Calculated properties

crystal	space group	system	functional	remark	result
copper indium sulfide	Pna2_1	(010) surface, 11.6 Å thin film	DFT-r2SCAN	-	surface energy 0.50 J/m2
BiBr5Sr4	C2/m	(010) surface, 9.2 Å thin film	DFT-HSE06	-	mean distance to the nearest neighbour 3.050 Å; distance between the film's outermost nuclei 8.030 Å; shortest distance between two atoms 2.938 Å
HfNb2Se6	-	2D sheet	WC	-	density of states within about 0.4 eV of the Fermi level 0.520 states/eV per atom
Np2Se5	P4_2/nmc	neutral point defect V_Se (4-fold site), 28 atoms/cell	DFT (LDA)	doubtful	net spin moment of the cell 28 μB
GeHf4Si	I422	(100) surface, 9.8 Å thin film	DFT-r2SCAN	-	surface energy 2.70 J/m2
Al4As8Ga3In	Pm	-	MN12-SX	-	calculated widest gap near the Fermi level 1.588 eV; calculated gap between filled and empty levels 1.588 eV
Mg3PdZn	-	(110) film, about 9 Å thick (on the ordered crystal's own axes), with Al for the outermost Mg	DFT-PBEsol	-	mean distance to the nearest neighbour 2.619 Å; height between the outermost atoms 7.215 Å; distance from a replaced site to the nearest atom of the rest of the film 2.446 Å
scheelite-type strontium molybdate	-	point defect Ir_Sr, 1/4 substitution	DFT-HSE06	-	lattice constant a 5.470 Å; lattice constant c 12.01 Å; mean distance from the doped site to its 8 nearest neighbours 2.539 Å; change in volume per atom 1.319 %
Au4GaHf	-	slab cut parallel to the (100) plane, t_film ≈ 7 Å, surface ∥ parent {110}_tet, Ag replacing the outermost Au	DFT-HSE06	-	density of states within about 0.2 eV of the Fermi level 0.414 states/eV per atom
Mg6NSb2	Fm-3m	-	PET-MAD-S 1.6 (machine-learned potential)	-	Poisson's ratio (Hill average) 0.327; longitudinal speed of sound in a polycrystal 4.710 km/s; transverse speed of sound in a polycrystal 2.389 km/s; elastic Debye temperature 296.8 K
MgRuNiGa	F-43m	-	DFT-r2SCAN	-	formation energy -0.26 eV/atom
AgIn5	-	slab cut parallel to the (010) plane, with a thickness of about 13 Å	optB88-vdW	doubtful	density of states within about 0.2 eV of the Fermi level 0.390 states/eV per atom
LaFeIrSi2	I-4m2	-	TM	-	density of states within about 0.4 eV of the Fermi level 0.535 states/eV per atom
As2K2PbSn	P3m1	(11-20) surface, 8.4 Å thin film	BLYP	-	calculated smallest direct gap 0.589 eV
scandium(III) sulfide	Fddd	(001) surface, 10.9 Å thin film	r²SCAN+D3(BJ)	-	ionization energy 5.82 eV
O4PdSr2	Pbam	point defect Cl_O (next to 1 Pd), 1/16 substitution	TASK	-	net spin moment of the cell 0.998 μB; largest spin moment on one atom 0.493 μB
PtS6Ta2	C2/m	point defect As_S (site 1 of 3), 1/18 substitution	r²SCAN+D3(BJ)	-	density of states within about 0.4 eV of the Fermi level 0.134 states/eV per atom
CdPbSe4Sn2	P2/m	point defect I_Se (next to 1 Cd, 2 Pb and 3 Sn), 1/16 substitution	DFT-r2SCAN	doubtful: the cells may differ in a second way, such as a distortion that only some of them made, so their differences needn't come from the stated change	lattice constant a 7.354 Å; lattice constant b 4.338 Å; lattice constant c 7.466 Å; mean distance from the doped site to its 6 nearest neighbours 3.260 Å; change in volume per atom 4.534 %
MoS2Te2W	R3m	point defect Cr_Mo, 1/4 substitution	r²SCAN+rVV10	-	calculated gap between filled and empty levels 0.000 eV
FeGeRuTi	F-43m	-	DFT-r2SCAN	-	formation energy -0.50 eV/atom
Co2Fe4Ni5Pt5	Amm2	point defect Ag_Pt (next to 2 Co, 4 Fe, 2 Ni and 4 Pt), 1/10 substitution	PET-OMat-S (machine-learned potential)	-	substitution energy 1.17 eV
SSe4Sn5	C2/m	(110) surface, 7.9 Å thin film	PET-MAD-S 1.6 (machine-learned potential)	doubtful: the cell, or its vacuum, may be too small for this result	surface energy 0.28 J/m2
Al3GaLa	I4mm	(100) surface, 6.4 Å thin film	DFT (LDA)	doubtful: it includes the strain energy of another functional's geometry	surface energy 1.13 J/m2
neodymium oxybromide	P4/nmm	-	mBEEF	-	net magnetic moment 1.00 μB/atom
CaCu2Ga2Sc	P-3m1	-	PET-OMAD-S (machine-learned potential)	-	volume 18.1 Å³/atom
CoMn4Ni3	Im-3m	-	revTPSS	doubtful: it includes the strain energy of another functional's geometry	energy of mixing from NiMn and CoMn in the Pm-3m structure -15.64 meV/atom
Ag2BiF8Sb	I4/mmm	-	WC	doubtful	hole mass (harmonic mean over directions) 7.468 m_e
P3S4Sc8	C2/m	neutral point defect V_P (site 2 of 2), 30-atom cell, chemical potentials of the pure elements	DFT-HSE06	doubtful: it includes the strain energy of another functional's geometry	formation energy 3.76 eV
Ca2InZn2	P4/mbm	neutral point defect O_i, 30-atom cell, chemical potentials of the pure elements	DFT-r2SCAN	doubtful: a label or description may not fit the structure that was computed	formation energy -3.71 eV
TaWMo	I4mm	(100) surface, 12.7 Å film	MS-PBEl	-	density of states within about 0.2 eV of the Fermi level 0.783 states/eV per atom
AgS4ScSn	Imma	point defect Bi_Sn, 1/4 substitution	DFT-HSE06	doubtful: the run may have ended in a false, metastable or unconverged electronic or spin state	calculated widest gap near the Fermi level 0.953 eV; calculated gap between filled and empty levels 0.000 eV; net spin moment of the cell 0.003 μB; largest spin moment on one atom 0.001 μB
InSe2Y	R-3m	point defect Hf_Y, 1/7 substitution	B3PW91	-	net spin moment of the cell 1 μB; largest spin moment on one atom 0.475 μB